orthorhombic K2PdSe2 in Immm, orthorhombic | hybrid DFT (HSE06) | volume 27.4 Å³/atom